Simulation summary

DFT (r2SCAN) predicts that Hf2TiCN2 [I4/mmm] has a DOS near EF (about ±0.2 eV) of 0.260 states/eV per atom.

DFT (r2SCAN) predicts that orthorhombic VOTe [Pmn2₁, No. 31] has a DOS near EF (about ±0.2 eV) of 0.322 states/eV per atom, a degree of spin polarisation around EF of 73.15 % and a largest on-site spin moment of 1.652 μB.

DFT-PBE predicts that monoclinic Ni₂GeSi [P2₁/m, No. 11] (uniaxially strained by -2% along [010]) has a DOS near EF (about ±0.2 eV) of 0.328 states/eV per atom, a strain-induced change in total energy of 1.722 meV/atom and a uniaxial stress (tension positive) of -1.682 GPa.

DFT-PBE gives a sheet of NbSe2 a DOS near EF (about ±0.2 eV) of 0.700 states/eV per atom.

DFT-PBE predicts that tetragonal NbTiO₄ [P4̄m2, No. 115] has a DOS near EF (about ±0.2 eV) of 0.705 states/eV per atom, a degree of spin polarisation around EF of 84.04 % and a largest on-site spin moment of 0.462 μB.

MS2 predicts that LaAu [Cmcm] (-0.5% biaxial strain in the (001) plane) has a DOS near EF (about ±0.2 eV) of 0.712 states/eV per atom and an average Fermi velocity of 4.456 10⁵ m/s.

DFT-PBEsol predicts that tetragonal MnPtCoFe₅ [P4/mmm, No. 123] (remark: doubtful) has a DOS near EF (about ±0.2 eV) of 1.066 states/eV per atom, a degree of spin polarisation around EF of -17.82 % and a largest on-site spin moment of 2.544 μB.

DFT-PBEsol gives tetragonal MoVC₂ [P4/mmm, No. 123] (fixed TaMoC₂ cell) a DOS near EF (about ±0.2 eV) of 0.674 states/eV per atom and an average Fermi velocity of 4.631 10⁵ m/s.

PW91 gives hexagonal Ni2In [P63/mmc] (remark: doubtful) a DOS near EF (about ±0.2 eV) of 0.632 states/eV per atom.

DFT-PBEsol gives ZrTiSi2 [Pmn21] (-4.5% uniaxial strain along [010], other dimensions held) (remark: doubtful: the average over energy may be far from the value at the Fermi level itself, and can even change the other way) a DOS near EF (about ±0.2 eV) of 0.283 states/eV per atom.

PW91 gives tetragonal Ti₂BiLaO₆ [P4/mmm, No. 123] a DOS near EF (about ±0.2 eV) of 0.612 states/eV per atom.

r2SCAN+D3(BJ) gives monoclinic GaInNAs [Cm, No. 8] (remark: doubtful) a DOS near EF (about ±0.2 eV) of 0.328 states/eV per atom.

DFT (r2SCAN) gives cubic Au [Im3̄m, No. 229] a DOS near EF (about ±0.2 eV) of 0.273 states/eV per atom, an average Fermi velocity of 14.64 10⁵ m/s, an elastic tensor component C11 of 143.9 GPa, an elastic tensor component C12 of 153.6 GPa and an elastic tensor component C44 of 54.55 GPa.

DFT-PBEsol gives CaPt5 [P6/mmm] (+2% biaxial strain in the (11-20) plane) a DOS near EF (about ±0.2 eV) of 0.615 states/eV per atom, a strain-induced change in total energy of 15.53 meV/atom and an average in-plane stress (tensile positive) of 6.875 GPa.

rev-vdW-DF2 gives tetragonal ZnSnSe₂ [P4mm, No. 99] (fixed SnZnS₂ cell) a DOS near EF (about ±0.2 eV) of 0.269 states/eV per atom and an average Fermi velocity of 4.988 10⁵ m/s.

DFT-PBE gives orthorhombic NiPdPtFe [Pmmm, No. 47] (uniaxially strained by +1% along [010]) a DOS near EF (about ±0.2 eV) of 0.798 states/eV per atom, an average Fermi velocity of 3.202 10⁵ m/s, a degree of spin polarisation around EF of -56.78 %, a largest on-site spin moment of 3.292 μB, a strain-induced change in total energy of 0.850 meV/atom and a uniaxial stress (tension positive) of 1.821 GPa.

rev-vdW-DF2 gives orthorhombic Mn₂OSeI₂ [Pmm2, No. 25] a DOS near EF (about ±0.2 eV) of 0.290 states/eV per atom, a degree of spin polarisation around EF of 38.49 % and a largest on-site spin moment of 3.843 μB.

DFT (r2SCAN) gives ZrNb2N3 [P-3m1] a DOS near EF (about ±0.2 eV) of 0.399 states/eV per atom.

DFT-PBE predicts that orthorhombic Sn₂Cu₃Ni₃ [Amm2, No. 38] (-3% isotropic strain within the (001) plane) has a DOS near EF (about ±0.2 eV) of 0.550 states/eV per atom, a strain-induced change in total energy of 15.97 meV/atom and an average in-plane stress (tensile positive) of -6.067 GPa.

DFT-PBE predicts that CoPd [P-6m2] (on the lattice of CoAg) (remark: doubtful) has a DOS near EF (about ±0.2 eV) of 1.241 states/eV per atom.

DFT-PBEsol gives Fe2Co3Pt [Cmmm] (-2% uniaxial strain along [001]) a DOS near EF (about ±0.2 eV) of 0.842 states/eV per atom, a degree of spin polarisation around EF of -64.48 %, a largest on-site spin moment of 2.757 μB, a strain-induced change in total energy of 2.810 meV/atom and a uniaxial stress (tension positive) of -3.643 GPa.

DFT-PBEsol predicts that CoCuAl3 [P3m1] (+2% biaxial strain in the (11-20) plane) has a DOS near EF (about ±0.2 eV) of 0.283 states/eV per atom, a strain-induced change in total energy of 9.177 meV/atom and an average in-plane stress (tensile positive) of 5.179 GPa.

DFT-PBE predicts that tetragonal Ge₂HfNbO₆ [I4mm, No. 107] (at 6 GPa) has a DOS near EF (about ±0.2 eV) of 0.271 states/eV per atom.

DFT (r2SCAN) predicts that Hf2ZrCN [R3m] (-1% biaxial strain in the (0001) plane) has a DOS near EF (about ±0.2 eV) of 0.676 states/eV per atom, a strain-induced change in total energy of 3.972 meV/atom and an average in-plane stress (tensile positive) of -4.201 GPa.